{"compound": "Ga₂PtBa", "space_group": "R-3m", "system": "(11-20) slab, t_film = 8.6 Å", "method": "r2SCAN meta-GGA", "density of electronic states g(E) within roughly 0.2 eV on either side of the Fermi level [states/eV per atom]": 0.793}
{"compound": "Rh₂KP₂", "space_group": "I4/mmm", "method": "DFT-LDA", "density of electronic states g(E) within roughly 0.2 eV on either side of the Fermi level [states/eV per atom]": 0.317}
{"compound": "InTi₂N", "space_group": "R3m", "system": "(11-20) slab, t_film = 6.1 Å", "method": "GGA-PBEsol", "density of electronic states g(E) within roughly 0.2 eV on either side of the Fermi level [states/eV per atom]": 0.672}
{"compound": "PtRu₂Ti₃", "space_group": "P4/mmm", "system": "(101) slab, t_film = 11.7 Å", "method": "GGA-PBEsol", "density of electronic states g(E) within roughly 0.2 eV on either side of the Fermi level [states/eV per atom]": 0.800}
{"compound": "In₃Se₂S₂", "space_group": "C2/m", "system": "(010) slab, t_film = 9.6 Å", "method": "HSE06 hybrid DFT", "density of electronic states g(E) within roughly 0.2 eV on either side of the Fermi level [states/eV per atom]": 0.095}
{"compound": "Co₂Rh₇", "space_group": "P-31m", "system": "(0001) slab, t_film = 12.8 Å", "method": "HSE06 hybrid DFT", "remark": "not the ground state", "density of electronic states g(E) within roughly 0.2 eV on either side of the Fermi level [states/eV per atom]": 0.535, "DOS spin polarization near EF [%]": -15.15, "largest local spin magnetic moment μ_spin [μ_B]": 2.493}
{"compound": "Mo₂Hf₂C₃", "space_group": "C2/m", "method": "GGA-PBEsol", "density of electronic states g(E) within roughly 0.2 eV on either side of the Fermi level [states/eV per atom]": 0.412, "Hill-averaged shear modulus GH [GPa]": 136.8, "Young's modulus E in the Hill approximation [GPa]": 342.0, "Voigt-Reuss-Hill Poisson ratio ν_VRH": 0.250, "polycrystalline longitudinal sound velocity [km s⁻¹]": 6.074, "S-wave velocity of the polycrystalline material [km s⁻¹]": 3.506}
{"compound": "NbSiSb", "space_group": "P4/nmm", "system": "(101) slab, t_film = 13.3 Å", "method": "r2SCAN+SOC", "density of electronic states g(E) within roughly 0.2 eV on either side of the Fermi level [states/eV per atom]": 0.538}
{"compound": "Pt₂Mo", "space_group": "Immm", "system": "(100) slab, t_film = 5.5 Å", "method": "r2SCAN meta-GGA", "density of electronic states g(E) within roughly 0.2 eV on either side of the Fermi level [states/eV per atom]": 0.458}
{"compound": "MoZr₂Mg", "space_group": "P4/mmm", "system": "(110) slab, t_film = 4.8 Å", "method": "r2SCAN meta-GGA", "density of electronic states g(E) within roughly 0.2 eV on either side of the Fermi level [states/eV per atom]": 0.974}
{"compound": "Ta3NbMo2", "space_group": "P4/mmm", "method": "r2SCAN meta-GGA", "density of electronic states g(E) within roughly 0.2 eV on either side of the Fermi level [states/eV per atom]": 0.926}
{"compound": "Pt₂Y₇Se₂", "space_group": "Imm2", "system": "(010) slab, t_film = 7.5 Å", "method": "optB88-vdW", "density of electronic states g(E) within roughly 0.2 eV on either side of the Fermi level [states/eV per atom]": 1.188}